Computed values

orthorhombic perovskite lanthanum gallate, geometry optimized with r2SCAN by QSGW with the vertex -> calculated minimum vertical gap between the valence and conduction bands 7.02 eV; vs experiment: band gap 4.4 eV (orthorhombic perovskite)